Computed values

Compound & Space group & Case & Method & Remark & Result \\
\hline
polar orthorhombic HfO$_2$ (space group 29) with cation-site Al at 18.8% and compensating O vacancies on 4.69% of the O sublattice & - & no applied stress, one SQS realization with cell contents Hf$_{26}$Al$_6$O$_{61}$ & LDA & not checked against measurements; the polar phase is strongly distorted; uncertain, as one strain is very soft & bulk modulus K (VRH) 184 GPa; shear modulus (Voigt–Reuss–Hill average) 66 GPa \\
PtSiSr & P2$_1$3, No. 198 & r²SCAN geometry & LAK + Boltzmann transport with a constant relaxation time & the same calculation in r2SCAN missed its lab check on Hall coefficients for a constant mean free path & ordinary low-field Hall coefficient R$_H$ at 295 K (negative for electrons) 12.2 ×10⁻¹⁰ m³/C \\
clean C54-TiSi$_2$(001) & - & reaction Hf(NMe2)4 → C8H23HfN4* + H* (by C-H scission; Hf(NMe2)4 = tetrakis(dimethylamido)hafnium) at a full inhibitor layer of 3-hexyne (bound by hexyne → C6H9* + H*; 2.6 per nm²), less one molecule per cell,, surface cell area 1.57 nm² & r2SCAN+rVV10 & not checked against measurements; from a constrained structure, not a true saddle; the slab has a lower form & transition-state level, with the zero of energy at the separated reactants -0.59 eV; activation energy E$_a$ referenced to the adsorbed state 1.35 eV; ΔE‡ shift of the TS level by the inhibitor (inhibited − uninhibited, best site on each) 1.87 eV \\
a-InGaZnO (In:Ga:Zn = 4:2:3) & - & In atom (bonded to 6 O; to 5 O without the defect; 3.41 Å from the defect) at an O vacancy (charge 0; the missing O was bonded to 1 In, 1 Ga and 1 Zn; nearest metals Ga at 1.5 Å, Zn at 1.6 Å, In at 2.1 Å, In at 3.2 Å and In at 3.4 Å) & r2SCAN & not checked against measurements; a learned potential made the glass; with the core hole its sign may differ & initial-state In 1s core-level binding energy shift relative to the In average in the defect-free film 0.08 eV; In 1s binding energy shift in the initial-state approximation, relative to the same atom without the defect 0.09 eV \\
gas-phase reaction SeHBr → SeH + Br & - & - & a collision-limit estimate on PBE0-D3(BJ) & not checked against measurements & upper-limit estimate of log10(k$_∞$ / s⁻¹) at T = 200 °C -8.2; upper-limit estimate of log10(k$_∞$ / s⁻¹) at T = 300 °C -4.1; upper-limit estimate of log10(k$_∞$ / s⁻¹) at T = 400 °C -1.2 \\
amorphous InGaZnO4 (cooled at 3 K/ps) & - & O atom (bonded to 1 In and 3 Zn; 3.64 Å from the defect) at an O vacancy (charge +2; the missing O was bonded to 1 In, 1 Ga and 2 Zn; nearest metals Zn at 2.1 Å, In at 2.2 Å, Zn at 2.3 Å, Ga at 2.6 Å and Ga at 3.6 Å) & r2SCAN & such values missed their lab check; a learned potential made the glass; includes a lasting rearrangement of the glass; the sign means little, as η is near 1 & nuclear quadrupole coupling constant C_Q of ¹⁷O 2.35 MHz; η$_Q$ 0.97 \\
Mo (molybdenum) & Im$\bar{3}$m, No. 229 & hydrogen atoms inserted at random interstitial positions, 12.0 defects per 100 lattice sites & PBEsol & - & density of states at the Fermi level 0.69 states/(eV atom) \\
gaseous IrO2Cl & - & name: chlorodioxoiridium & ωB97X-D3(BJ) & - & Hirshfeld partial charge on iridium 0.54 e; charge on each oxygen atom by Hirshfeld partitioning -0.21 e; Hirshfeld partial charge on chlorine -0.12 e \\
HfO$_2$ (hafnium oxide) & Pca2$_1$, No. 29 & Ti substitutional on Hf (TiHf), M$_{tot}$ = 0 μ_B at q = 0, M$_{tot}$ = 1 μ_B at q = -1 & HISS & such values missed their lab check & full width at half maximum of the emission band at 0 K for electron capture at charge 0 0.62 eV; photoluminescence linewidth at 0 K for recombination of a valence-band hole with the defect in charge state -1 0.56 eV \\
the gas-phase ligand exchange GeH4 + Al(CH3)3 → GeH3CH3 + AlH(CH3)2 & - & - & r2SCAN-D4//ωB97X-D3(BJ) & not checked against measurements & enthalpy barrier at 298 K with respect to the free reactants on the singlet potential energy surface 99.0 kJ/mol \\
zinc-blende Ge$_{0.5}$Si$_{0.5}$ & - & I substitutional on Ge (IGe) & r2SCAN with HSE06 band edges & such peaks were too low in GaN & photoluminescence peak energy for radiative recombination of a conduction-band electron with the defect in charge state +2 0.70 eV \\
ordered Hf$_{0.5}$Zr$_{0.5}$O$_2$ & Pc, No. 7 & Al substitutional on Zr (AlZr), polar orthorhombic phase, Hf and Zr in alternate (001) planes, charge +1, spin 1, about C1 symmetry, nucleus: Al with 6 O at 1.90 to 2.03 Å, part of the defect, 1.95 Å from the atom with the most spin & PBEsol on HSE06 geometries & a lower, rearranged state exists & ²⁷Al C$_Q$ 5.77 MHz; local spin population from Voronoi analysis -0.011 electrons \\
gaseous HfCl3(NiPr2) & - & name: trichloro(diisopropylamido)hafnium & ωB97M-V//ωB97X-D3(BJ) & - & Hf 5d contribution to the orbital occupied by the extra electron at the optimized anion geometry 64 %; Hf 6s contribution to the orbital occupied by the extra electron at the optimized anion geometry 18 %; Cl 3p contribution to the orbital occupied by the extra electron at the optimized anion geometry 8 %; proportion of the added electron's orbital lying outside the occupied shells of the free atoms at the optimized anion geometry 8 %; root-mean-square orbital radius r$_{rms}$ of the excess electron (relaxed anion) 1.8 Å \\
gas-phase dissociative electron attachment e⁻ + Re(O)Me → ReMe + O⁻ & - & - & B2GP-PLYP-D3(BJ)//ωB97X-D3(BJ) & not checked against measurements; includes a large, rough spin-orbit shift & thermochemical threshold at 0 K 5.28 eV \\
a-InGaZnO (In:Ga:Zn = 2:1:1) & - & In atom (bonded to 6 O; 3.75 Å from the defect) at an O vacancy (charge 0; the missing O was bonded to 2 In and 2 Zn; nearest metals In at 1.3 Å, In at 1.8 Å, Zn at 2.3 Å, Zn at 2.7 Å and Ga at 3.5 Å) & HSE06 on r2SCAN geometries & such values missed their lab check, which had only other elements; a learned potential made the glass; includes a lasting rearrangement of the glass & quadrupole coupling constant C_Q of ¹¹⁵In -323 MHz \\
gas-phase reaction HfCpCl3 + SiF(OSiH3)3 → HfCpCl2F + SiCl(OSiH3)3 & - & second reactant: a molecular model of a fluoride; surface modeled: silica & ωB97M-V//ωB97X-D3(BJ) & not checked against measurements; another of the model's groups binds in the highest saddle, which may lie too low & enthalpy barrier at 298 K with respect to the free reactants on the singlet potential energy surface 42.9 kJ/mol \\